MoPt2-type VNi2 by TASK (remark: not checked against measurements) → ballistic conductance per unit area across the (111) plane 1.34 ×10¹⁵ S/m², direction-averaged specific Sharvin conductance 1.11 ×10¹⁵ S/m²